r2SCAN+rVV10 gives the hydroxylated β-Ga2O3(010) surface (5.8 terminal OH nm⁻², 5.8 bridging OH nm⁻²) after substitution of Cl for 5.8 OH nm⁻² (surface unit cell of 1.37 nm²) a ΔV_vac relative to the unmodified surface, referenced to the bulk-like potential in the slab interior of 1.36 eV.

RPBE//r2SCAN+rVV10 gives the 4H-SiC(0001) surface with one OH on every topmost Si atom, after substitution of Cl for 6.1 OH per nm² (surface unit cell of 0.98 nm²) (remark: on the hexagonally stacked one of this polytype's two terraces; r2SCAN+rVV10 missed its lab check on level shifts; the starting surface has a lower form) a ΔV_vac relative to the unmodified surface, referenced to the bulk-like potential in the slab interior of 0.73 eV.

RPBE//r2SCAN+rVV10 gives Si(111), with one H on each top Si atom, after replacing 0.9 H per nm² by Cl (1.15 nm² cell) (remark: r2SCAN+rVV10 missed its lab check on level shifts) a ΔV_vac relative to the unmodified surface, referenced to the bulk-like potential in the slab interior of 0.20 eV.

RPBE//r2SCAN+rVV10 gives bixbyite-type Y2O3(111) with 6.2 HCl per nm² adsorbed on the clean surface (surface unit cell of 1.94 nm²) (remark: a rebuilt layer, which a real surface needn't reach) a ΔV_vac relative to the unmodified surface, referenced to the bulk-like potential in the slab interior of 1.04 eV.

r2SCAN+rVV10 gives F-substituted bixbyite In2O3(111) (initially bare, 5.1 O nm⁻² replaced, 2 F for each) (surface unit cell of 1.78 nm²) (remark: a rebuilt layer, which a real surface needn't reach) a ΔV_vac relative to the unmodified surface, referenced to the bulk-like potential in the slab interior of 0.62 eV.

r2SCAN+rVV10 gives hydroxylated anatase TiO2(001) (4.7 terminal OH nm⁻²) after exchange of 0.8 OH nm⁻² for Cl (surface unit cell of 1.28 nm²) (remark: a rebuilt layer, which a real surface needn't reach) a ΔV_vac relative to the unmodified surface, referenced to the bulk-like potential in the slab interior of 0.29 eV.

r2SCAN+rVV10 predicts that β-Si3N4(0001) carrying NH2 at 6.0 per nm² and NH at 6.0 per nm², with 0.7 NH2 per nm² converted to Br (surface unit cell of 1.50 nm²) has a ΔV_vac relative to the unmodified surface, referenced to the bulk-like potential in the slab interior of 0.33 eV.

rev-vdW-DF2//r2SCAN+rVV10 gives initially bare Si0.5Ge0.5(100), with buckled dimers (p(2×2)), after adsorbing 6.5 HF per nm² (surface unit cell of 1.23 nm²) (remark: a rebuilt layer, which a real surface needn't reach; one random arrangement of the alloy; r2SCAN+rVV10 missed its lab check on level shifts) a ΔV_vac relative to the unmodified surface, referenced to the bulk-like potential in the slab interior of 0.64 eV.